compound, symmetry, case, theory, remark, formation energy [eV]
ZrSn4S2Se8, P3m1, "neutral antisite Se on the Sn sublattice (site 1 of 4), relative to the pure elements, supercell of 45 atoms", PBEsol, doubtful: it includes the strain energy of another functional's geometry, 1.7
W2MoN3, C2, "neutral W-on-Mo antisite, 36-atom cell, from the pure elements", BEEF-vdW, doubtful: it includes the strain energy of another functional's geometry, 0.6
ordered InGaS1.5Se1.5, C2, "neutral vacant Se site (site 1 of 2), relative to the pure elements, supercell of 30 atoms", r2SCAN, -, 2.5
Mg4AuCu, I422, "neutral Au vacancy, 48-atom cell, from the pure elements", r2SCAN, -, 2.1
Ba2Ga3Al4Ge, P-4m2, "neutral vacant Ga site (4-fold site), relative to the pure elements, supercell of 40 atoms", optB88-vdW, doubtful: it includes the strain energy of another functional's geometry, 1.0
Rh2PdSn, I4/mmm, "neutral vacant Pd site, relative to the pure elements, supercell of 32 atoms", SCAN, doubtful: it includes the strain energy of another functional's geometry, 1.0
NaHF2, Pnnm, "neutral vacant F site, relative to the pure elements, supercell of 32 atoms", HSE06, doubtful: it includes the strain energy of another functional's geometry, 6.6
CrNiN2, I-42d, "neutral N vacancy, 32-atom cell, from the pure elements", MACE-MPA-0 (machine-learned potential), -, 0.9
A-site-ordered perovskite YV4Cu3O12, -, "neutral vacant Cu site, relative to the pure elements, supercell of 40 atoms", PBEsol, doubtful, -0.2
KNa2P, Pmmn, "neutral interstitial He, relative to the pure elements, supercell of 32 atoms", r2SCAN, -, 0.3
RuIr6Ni, P4/mmm, "neutral antisite Ru on the Ni sublattice, relative to the pure elements, supercell of 32 atoms", optPBE-vdW, doubtful: it includes the strain energy of another functional's geometry, -0.1
Ba3YSb3, C2/c, "neutral vacant Y site, relative to the pure elements, supercell of 28 atoms", SCAN+rVV10, doubtful: it includes the strain energy of another functional's geometry, 4.4
BaAgAl3, I4mm, "neutral Al vacancy (4-fold site), 25-atom cell, from the pure elements", SevenNet-0 (machine-learned potential), -, 0.9
Ti5TaIr2, P-4m2, "neutral vacant Ti site (site 2 of 2), relative to the pure elements, supercell of 32 atoms", r2SCAN, -, 2.7
Mg2YAg, F-43m, "neutral vacant Ag site, relative to the pure elements, supercell of 32 atoms", r2SCAN+SOC, doubtful: it includes the strain energy of another functional's geometry, 1.8
LaIrSiP, P4/nmm, "neutral antisite Si on the Ir sublattice, relative to the pure elements, supercell of 32 atoms", rSCAN, doubtful: it includes the strain energy of another functional's geometry, 2.5
Sn2PtS4Se2, -, "neutral vacant Sn site (next to 3 S and 3 Se) in a sheet, relative to the pure elements, supercell of 27 atoms", r2SCAN, -, 3.4
LaRu2GeN, Cmcm, "neutral vacant La site, relative to the pure elements, supercell of 30 atoms", r2SCAN, -, 4.6
LaYIn6, P-6m2, "neutral Y-on-In antisite (site 2 of 2), 24-atom cell, from the pure elements", PBEsol, -, 0.1
Sr3Si5, P31m, "neutral vacant Si site (3-fold site), silicon-rich, 48 atoms/cell", r2SCAN+SOC, doubtful, 2.0
Cu3Sn, I4/mmm, "neutral vacant Cu site (site 1 of 2), tin-rich, 32 atoms/cell", r2SCAN+D3(BJ)-ATM, doubtful, 0.2
HfPd14Ag, P4/mmm, "neutral vacant Pd site (site 3 of 5), relative to the pure elements, supercell of 32 atoms", HSE06, doubtful: it includes the strain energy of another functional's geometry, 1.5
CaNb2Ir2, I4/mmm, "neutral antisite Ca on the Ir sublattice, relative to the pure elements, supercell of 25 atoms", HSE06, doubtful: it includes the strain energy of another functional's geometry, 6.2
Sn5Ge8C, Cm, "neutral vacant Ge site (site 7 of 8), relative to the pure elements, supercell of 42 atoms", r2SCAN, -, 1.8
NbRhP, Pnma, "neutral interstitial O, relative to the pure elements, supercell of 24 atoms", HSE06, doubtful: it includes the strain energy of another functional's geometry, -0.1
HfGeO4, P21212, "neutral O interstitial, relative to the pure elements, supercell of 24 atoms", PBEsol, -, 1.9
Pd2NiTe6, P-31m, "neutral vacant Pd site, relative to the pure elements, supercell of 27 atoms", HSE06, doubtful: it includes the strain energy of another functional's geometry, 2.0
Cd5ZnS5Te, Cm, "neutral vacant S site (site 5 of 5), relative to the pure elements, supercell of 36 atoms", HSE06, doubtful: it includes the strain energy of another functional's geometry, 3.0
ordered Mg0.375Cd0.625Se, Pm, "neutral vacant Se site (site 2 of 6), relative to the pure elements, supercell of 32 atoms", PET-OMat-S (machine-learned potential), -, 2.8
Ti4CrCN4, C2/m, "neutral vacant N site (next to 2 Cr and 4 Ti), relative to the pure elements, supercell of 30 atoms", PET-OMat-S (machine-learned potential), not the ground state, 2.1
Mg2Zn4S5Te, P3, "neutral vacant Zn site (next to 3 S and 1 Te), relative to the pure elements, supercell of 36 atoms", N12, doubtful: it includes the strain energy of another functional's geometry, 3.7
ordered Si3.5Ge1.5C2, P1, "neutral interstitial Li, relative to the pure elements, supercell of 28 atoms", MS1, doubtful: it includes the strain energy of another functional's geometry, 1.0